Calculated properties

When ScSiIO6 (space group P312) is calculated with r2SCAN meta-GGA, the volume is 11 Å³/atom.
When Ru2LiP (space group Cmcm) is calculated with DFT (PBEsol), the volume is 13 Å³/atom.